According to HSE06, PtZrS₄ (#12) has a calculated band-gap energy of 1.3 eV.